{"formula": "bare W(110) slab", "case": "one impact of a neutral 25 eV Ne atom, normal incidence, aimed 0.1 Å from the topmost W atom, impact parameters 0.10 Å to top-layer W and 1.48 Å to W lying 2.1 Å below the top, slab temperature 0 K, at maximum force on the projectile", "xc": "r2SCAN molecular dynamics", "remark": "one trajectory, not a mean", "force acting on the projectile [eV/Å]": 100.3, "separation between the projectile and its nearest W neighbour [Å]": 1.30, "projectile position along the inward surface normal, with the highest host atom as zero [Å]": -1.27, "E_kin of the projectile [eV]": 0.10}
{"formula": "restructured form of amorphous Al2O3 with F", "case": "one impact of a neutral 25 eV Ar atom, normal incidence, aimed at a point 0.1 Å from the middle of the widest gap between the top atoms, trajectory passing 0.39 Å from Al 1.4 Å below the top and 1.55 Å from O 0.9 Å below the top, slab at 0 K, at peak force on the projectile", "xc": "r2SCAN molecular dynamics", "remark": "one trajectory, not a mean; a learned potential made the glass", "force acting on the projectile [eV/Å]": 45.4, "separation between the projectile and its nearest Al neighbour [Å]": 1.52, "projectile position along the inward surface normal, with the highest host atom as zero [Å]": -0.01, "E_kin of the projectile [eV]": 7.91}
{"formula": "Cl-exchanged α-quartz SiO2(0001) (9.7 geminal silanols per nm², 9.7 OH→Cl exchanges per nm²)", "case": "one impact of a neutral 25 eV Ar atom, impinging along the normal, aimed 0.1 Å from the highest Si, with the line 1.31 Å from an Cl atom 1.5 Å over the top and 0.10 Å from an Si atom in the top level, surface at 0 K, at maximum projectile force", "xc": "r2SCAN molecular dynamics", "remark": "one trajectory, not a mean", "force acting on the projectile [eV/Å]": 20.7, "separation between the projectile and its nearest Cl neighbour [Å]": 1.90, "projectile position along the inward surface normal, with the highest host atom as zero [Å]": -2.56, "E_kin of the projectile [eV]": 14.94}
{"formula": "rearranged form of bare β-Si3N4(0001)", "case": "one impact of a neutral 25 eV C atom, incident along the normal, on a line that passes 1.78 Å from N 0.8 Å below the top and 0.46 Å from Si 1.9 Å below the top, slab at 0 K, at the moment of the greatest force on the projectile", "xc": "r2SCAN molecular dynamics", "remark": "one trajectory, not a mean", "force acting on the projectile [eV/Å]": 79.6, "separation between the projectile and its nearest Si neighbour [Å]": 1.18, "projectile position along the inward surface normal, with the highest host atom as zero [Å]": 0.86, "E_kin of the projectile [eV]": 3.00}